| compound | space group | system | theory | result |
|---|---|---|---|---|
| moissanite-6H (SiC) | - | +0.8% uniaxial deformation along [0001] | GFN1-xTB (tight binding) | strain energy per atom 0.942 meV atom⁻¹; tension-positive uniaxial stress 3.332 GPa |
| zinc-blende GaAs | - | [110] axis strained by -1.5%, remaining dimensions unchanged | WC | strain energy per atom 2.170 meV atom⁻¹; tension-positive uniaxial stress -2.031 GPa |
| B3 ZnO | - | -1.5% uniaxial deformation along [111] | SCAN | strain energy per atom 1.461 meV atom⁻¹; tension-positive uniaxial stress -2.201 GPa |
| Mg3ZnO4 | I4/mmm | +3.6% biaxial strain in the (001) plane, other dimensions held | rigid-ion Morse (force field) | strain energy per atom 26.56 meV atom⁻¹; half-trace of the in-plane stress tensor (compression negative) 11.20 GPa |
| sphalerite ZnSe | - | +2% biaxial strain in (111), no Poisson relaxation | LAK | strain energy per atom 10.34 meV atom⁻¹; half-trace of the in-plane stress tensor (compression negative) 3.014 GPa |
| Pt | Fm-3m | -1.5% biaxial strain in the (001) plane | SevenNet-l3i5 (machine-learned potential) | strain energy per atom 4.394 meV atom⁻¹; half-trace of the in-plane stress tensor (compression negative) -3.112 GPa |
| RbO3Br | R3m | +1% biaxial strain in (0001), no Poisson relaxation | WC | strain energy per atom 0.484 meV atom⁻¹; half-trace of the in-plane stress tensor (compression negative) 0.478 GPa |
| InAl2P2As | I-4m2 | -1.5% (001) biaxial strain | PBEsol+D3 | strain energy per atom 3.431 meV atom⁻¹; half-trace of the in-plane stress tensor (compression negative) -1.644 GPa |